| Crystal | System | Method | Remark | log10 of the rate constant from the adsorbed state in s⁻¹ at 250 °C |
|---|---|---|---|---|
| amorphous SiO2 with 4.1 OH per nm² | reaction [CH3O3S]* + HfCl4 → Cl* + [CH3O3S]HfCl3 at a full inhibitor layer of methanesulfonic acid (bound by MeSO3H + OH* → CH3SO3* + H2O; 3.4 per nm²), less one molecule per cell,, 1.45 nm² cell, gas at 10 Pa | transition-state theory on rev-vdW-DF2//r2SCAN+rVV10 | not checked against measurements; an unconfirmed saddle; one patch of a glass that a learned potential made; the slab has a lower form; with estimated vibrations | 2.5 |